Calculated properties

Task: estimate the RPA@r2SCAN result for CaPbF4 (space group #123).
Answer: excess enthalpy over a mechanical mixture of Fm-3m CaF2 and Fm-3m PbF2 25.38 meV atom⁻¹